DFT results

Within HSE06+D3(BJ), NbS₈Ta₂Ti [#10] is found to have a DOS near E_F (about ±0.4 eV) of 0.347 states/eV per atom.

Co₂RhW [#139] (at 5 GPa) was studied in LAK, where its DOS near E_F (about ±0.4 eV) equals 0.631 states/eV per atom and its max. atomic spin moment m_s equals 1.915 Bohr magnetons.

Within PBEsol, B₅GaP₆ [#156] is found to have a DOS near E_F (about ±0.4 eV) of 0.108 states/eV per atom.

Within PBEsol, PtNi7B4 [Cmm2] is found to have a DOS near E_F (about ±0.4 eV) of 0.637 states/eV per atom, a Hill-averaged shear modulus G_H of 91.55 GPa, an isotropic Young's modulus in the Voigt–Reuss–Hill (VRH) scheme of 247.7 GPa, a Poisson's ratio (Voigt–Reuss–Hill average) of 0.352, a longitudinal sound speed in the polycrystalline material of 6.339 km s⁻¹ and a polycrystalline transverse sound velocity of 3.025 km s⁻¹.

CaLa₃Pt₂Si₂ [#1] was studied in r2SCAN+rVV10, where its DOS near E_F (about ±0.4 eV) equals 0.695 states/eV per atom.

Within LAK, Ag₃F₇Fe [#65] is found to have a DOS near E_F (about ±0.4 eV) of 0.340 states/eV per atom, a spin polarization around the Fermi energy of 61.37 % and a max. atomic spin moment m_s of 4.285 Bohr magnetons.

Within HISS, Nb₃Ni₄Ru₅ [#47] ((100)-plane biaxial strain: -3%) is found to have a DOS near E_F (about ±0.4 eV) of 0.437 states/eV per atom, an E_strain of 36.22 meV atom⁻¹ and a mean in-plane normal stress in the tension-positive convention of -15.44 GPa.

CoGe₂RuTi₂ [#26] was studied in r2SCAN+rVV10, where its DOS near E_F (about ±0.4 eV) equals 0.644 states/eV per atom.